First-principles data

| Crystal | Space group | Case | Theory | Remark | Result | experiment |
|---|---|---|---|---|---|---|
| NiFe2SiO6 | C2/m | - | hybrid DFT (HSE06) | - | calculated smallest direct band-gap energy Eg,dir 3.10 eV; density ρ 4.82 g/cm³ | - |
| V2Os2H3 | Pbam, orthorhombic | - | DFT (r2SCAN) | - | formation energy from the elements -0.1 eV per atom | - |
| rhombohedral LaAlO3 | R-3c, rhombohedral | - | hybrid DFT (HSE06) | - | formation energy from the elements -3.4 eV per atom | formation enthalpy -3.7185 eV/atom (298 K) |
| CaAg2WS4 | P-1 | - | DFT (r2SCAN) | - | formation energy from the elements -1.0 eV per atom | - |
| Rb8Ba6Lu6SnTe7O42 | R-3, rhombohedral | - | hybrid DFT (HSE06) | - | calculated smallest direct band-gap energy Eg,dir 3.22 eV | - |
| HgBeTe2 (121) surface | P4_2/m, tetragonal | - | r2SCAN+rVV10 | - | E_surf 0.3 J m-2 | - |
| Ga2V2S5 | P-3m1, trigonal | start: r²SCAN | G0W0@r2SCAN | - | r2SCAN+G0W0 band gap 0.80 eV; smallest same-spin direct gap from G0W0 on top of r²SCAN 0.98 eV; CBM exchange splitting ΔEex (G₀W₀/r²SCAN) 0.00 eV; exchange splitting of the valence band maximum from G₀W₀ on top of r²SCAN 0.00 eV | - |
| MnBe4Al | F-43m, cubic | - | derived from the RPA on the volume (on r2SCAN's orbitals) | - | density (RPA) 3.44 g/cm³ | - |
| Y2Sc2ZrP3 | P21/m | - | r2SCAN+rVV10 | - | V/N 21 Å³ per atom | - |
| Cr2InAs3 | P3m1 | - | r2SCAN+rVV10 | - | net spin moment 0.0 μB/atom | - |
| Bi2FeO5 | P42_12, tetragonal | - | r2SCAN+U | - | largest atomic magnetic moment 2.91 μ_B; spontaneous magnetization 0.34 T; magnitude of the spin polarization at the Fermi level 100 %; energetic preference for ferromagnetism over the lowest-lying alternative ordering 5 meV per magnetic atom | - |
| Co3O2(TeO3) | P-1, triclinic | - | r2SCAN+U+rVV10 | - | formation energy from the elements -1.1 eV per atom | - |
| HoVO4 | P2_1/c, monoclinic | - | DFT (r2SCAN) | 4f moments left out | net spin moment 0.0 μB/atom | - |
| BaCoPtO4 | Cm, monoclinic | - | r2SCAN+U | - | formation energy from the elements -1.6 eV per atom | - |
| Cu2Fe2WS5 | P1 | - | r2SCAN+rVV10 | - | calculated band gap 0.2 eV | - |
| Ti2MoN4 | P2/m | - | DFT (r2SCAN) | - | net spin moment 0.0 μB/atom | - |
| LaMnNi2 | R-3m, rhombohedral | - | DFT (r2SCAN) | - | net spin moment 0.0 μB/atom | - |
| La5RuSn3 | P6_3/mcm, hexagonal | - | DFT (r2SCAN) | - | formation energy from the elements -0.7 eV per atom | - |
| As9F (0001) surface | R3, rhombohedral | - | r2SCAN+rVV10 | - | E_surf 0.0 J m-2 | - |
| Sn2Ge2Sb5 | P3m1, trigonal | - | r2SCAN+rVV10 | - | V/N 30 Å³ per atom | - |
| Sc4Sb2S9 | C2/m, monoclinic | - | r2SCAN+rVV10 | - | formation energy from the elements -1.5 eV per atom | - |
| MnVSiO4 | Pnma, orthorhombic | - | r2SCAN+U | - | formation energy from the elements -2.5 eV per atom | - |
| Ag2RuCO2F6 | P-1, triclinic | - | HSEsol | - | V/N 17 Å³ per atom | - |
| RuTl3H6 | R-3m, rhombohedral | - | DFT (r2SCAN) | - | formation energy from the elements 0.2 eV per atom | - |
| Cr3W2O15 (001) surface | I-4, tetragonal | ISPIN = 1 | DFT (r2SCAN) | - | IP 8.9 eV | - |
| AuNbN2 (01-12) surface | R-3m, rhombohedral | - | DFT (r2SCAN) | - | IP 5.1 eV | - |
| In4C4PH12ClF12 | Cm, monoclinic | - | hybrid DFT (HSE06) | - | calculated band gap 3.8 eV | - |
| Ti5NiN | Fd-3m, cubic | - | DFT (r2SCAN) | - | density ρ 5.35 g/cm³; decomposition energy (negative if stable) 143 meV per atom; cohesion energy 5.31 eV per atom; density of states at the Fermi energy 0.96 per eV per atom | - |
| TiGe3 | Cmcm, orthorhombic | - | DFT (r2SCAN) | - | V/N 18 Å³ per atom | - |
| LaVP2 | Pnma, orthorhombic | - | r2SCAN+rVV10 | - | density ρ 5.18 g/cm³; decomposition energy (negative if stable) 172 meV per atom; cohesion energy 5.27 eV per atom; density of states at the Fermi energy 0.50 per eV per atom | - |
| K4PbO4 | P-1, triclinic | start: HSE06 | GW (G0W0@HSE06) | - | calculated band gap 4.6 eV | - |
| YScZrO5 | P1, triclinic | - | DFT (r2SCAN) | - | net spin moment 0.0 μB/atom | - |